Compound & Space group & Theory & Volume per atom [A^3/atom] \\
\hline
monoclinic Pu$_{2}$Br$_{3}$F & C2/m & r2SCAN+U & 28.9 \\